CoAg3Cu2 (space group C2/m), (110) surface, 10.3 Å film by HSE (remark: doubtful: it includes the strain energy of another functional's geometry) -> γ_surf 1.1 J m-2
Ag3Te (space group P6_3/mmc, no. 194), (11-20) slab, 9.2 Å film by HSE -> electron work function 4.7 eV
Mn6B2Si (space group Immm, no. 71), Ni_Mn defect (3-fold site), 1 in 24 by SOGGA (remark: doubtful: the cells may be in different spin or electronic states, so their differences needn't come from the stated change) -> net spin magnetisation per cell 6.592 μ_B
Pb5SSe2Te2 (space group C2/m), (010) surface, 8.8 Å film by optPBE-vdW -> ionisation energy 4.9 eV
Ti4SiN2 (space group Cmcm, no. 63), Ti_Si[0] defect, 42-atom cell by HSE -> N(E) within ~0.4 eV of EF 0.403 states/eV per atom
Ta2Mo (space group C2/m), (100) surface, 4.0 Å film by PBEsol+DMFT -> long-time d-shell moment in the paramagnet (maximum over sites) 0.161 μ_B, max. instantaneous d moment 1.780 μ_B, m*/m_band 1.046
CaInBr3 (space group Cmcm, no. 63), (110) slab, 8.0 Å film by PET-OMat-S (machine-learned potential) -> γ_surf 0.2 J m-2
MnPt5 (space group C2/m, no. 12) by r²SCAN (remark: not the ground state) -> E_form -0.3 eV per atom
Ti2RuSi2, (100) film, about 9 Å thick (on the ordered crystal's own axes), with Ta for the outermost Ti by rev-vdW-DF2 -> electron work function 4.6 eV
Cs2TlCl5 (space group I4mm, no. 107), (100) slab, 15.4 Å film by r²SCAN -> conduction band minimum below the vacuum level 4.8 eV
HgGa4As4S (space group R3m, no. 160), (11-20) slab, 4.0 Å film by HSEsol (remark: doubtful: the cells may differ in a second way, such as a distortion that only some of them made, so their differences needn't come from the stated change) -> conduction band minimum below the vacuum level 3.6 eV
IrSn4 (space group Ccce), (010) surface, 17.2 Å film by HSE (remark: doubtful: it includes the strain energy of another functional's geometry) -> γ_surf 0.7 J m-2
Ba3Ge4 (space group Cmmm, no. 65), V_Ge[0] defect (site 1 of 4), 28-atom cell by GGA-PBEsol -> computed HOMO-LUMO gap 0.000 eV
ScSe2, 2D form by LDA -> ionisation energy 6.2 eV
KMgCl3 (space group P4/mbm), Se substituting for Cl (4-fold site), 1 in 24 by r2SCAN0 -> computed widest DOS gap near the Fermi level EF 3.066 eV, computed HOMO-LUMO gap 2.839 eV, net spin magnetisation per cell 1 μ_B, maximum site-projected spin moment 0.633 μ_B
Ba5Mg4Ga (space group P4/mmm), (110) surface, 8.8 Å film by r²SCAN -> mean nearest-neighbor separation 3.599 Å, extent of the slab's atomic coordinates along the surface normal 6.222 Å, smallest interatomic separation 3.371 Å
FeF2, (001) film, about 10 Å thick, with Cl for the outermost F by r²SCAN (remark: doubtful: the result may owe much to the strain of another method's geometry) -> conduction band minimum below the vacuum level 5.0 eV
MgY2AlN (space group P4/mmm), neutral Mg vacancy, 30-atom cell by r²SCAN -> N(E) within ~0.4 eV of EF 0.364 states/eV per atom
Tl2CdGeS4 (space group I-42m) by LDA -> hole effective mass (harmonic mean over directions) 0.857 m_0
Ti6PtTe2 (space group P-62m, no. 189), V_Ti[0] defect (11-fold site), 27-atom cell by r²SCAN -> avg. 1NN radial relaxation around the defect (+ outward, − inward) -0.028 Å, largest atomic shift in the host crystal 0.101 Å
Si13C (space group Imm2), neutral Si vacancy (site 4 of 7), 28-atom cell, C-rich by PET-OMat-S (machine-learned potential) -> formation energy E_f 3.2 eV
NbW3Al2N6 (space group P1), neutral N vacancy (site 4 of 4), 36-atom cell, from the pure elements by PET-OMat-S (machine-learned potential) -> formation energy E_f 2.2 eV
CaV2O6 (space group C2/c, no. 15), (110) slab, 14.0 Å film by HSE12 -> computed band gap 5.1 eV
Pt2CuAl (space group I4/mmm, no. 139), (100) slab, 6.0 Å film by r2SCAN+SOC -> N(E) within ~0.2 eV of EF 0.383 states/eV per atom
Fe3IrSi4 (space group R3, no. 146), Ge_Si defect (next to 6 Fe, 1 Ir and 6 Si), 1 in 16 by BEEF-vdW -> substitution energy 0.9 eV
Ga4Al2N5P (space group Cm, no. 8), C_P defect, 1 in 6 by optPBE-vdW (remark: doubtful: it includes the strain energy of another functional's geometry) -> substitution energy -0.1 eV
Ir2ZnAl (space group P4/mmm) by LDA -> cell volume per atom 13 Å³/atom
GaAl6Sb7 (space group R3m), neutral Sb vacancy (site 2 of 7), 42-atom cell, from the pure elements by r2SCAN+rVV10 -> formation energy E_f 3.8 eV
ScTiCu4Al2 (space group Fddd), neutral Cu vacancy, 32-atom cell, from the pure elements by HSE (remark: doubtful: it includes the strain energy of another functional's geometry) -> formation energy E_f 0.9 eV
B19 WIr, (110) slab, 3.5 Å film by r2SCAN+SOC -> electron work function 4.6 eV
PrAuAl (space group Pnma, no. 62) by PET-OMat-S (machine-learned potential) -> E_form -0.7 eV per atom
Sc2RhGa8 (space group Cmmm), neutral Ga vacancy (site 2 of 3), 33-atom cell, from the pure elements by r2SCAN-L (remark: doubtful: it includes the strain energy of another functional's geometry) -> formation energy E_f 0.8 eV